RhSi (Pnma), substitutional Co on the Rh site (Co_Rh), rich limits set by the pure elements or spontaneous vacancies, ignoring other compounds by RPBE on r2SCAN geometries (remark: not checked against measurements) => solution energy of Co under Rh-rich conditions, relative to bulk Co 0.83 eV, solution energy of Co under Si-rich conditions, relative to bulk Co -0.75 eV
W2C (P-31m), Mn interstitial defect (Mn_i) by optB86b-vdW on r2SCAN geometries (remark: not checked against measurements) => solution energy of Mn relative to bulk Mn 3.61 eV
an extra Cr atom in amorphous Si3N4, charge +2, Fermi level at mid-gap, mean over cells' lowest sites by DD-PBE0 on r2SCAN geometries (remark: not checked against measurements; a learned potential made the glass; the guest binds to a flaw of the glass in some cells; the glass settled further in some cells) => E_sol (ref. free Cr atom) -2.59 eV
Ta2C (P-3m1), substitutional Be on the C site (Be_C) by optB86b-vdW on r2SCAN geometries (remark: not checked against measurements) => solution energy of Be relative to bulk Be and diamond 3.43 eV